Simulation summary

Q: What does HSE06 with spin-orbit coupling give for KP [P212121, orthorhombic]?
A: The valence-band-edge valley splitting calculated with HSE06 is 0.000 meV, the Rashba contribution to the spin texture at the conduction band edge (HSE06) is 0.00 % and the proportion of Rashba-type spin texture at the VB edge calculated with HSE06 is 0.00 %.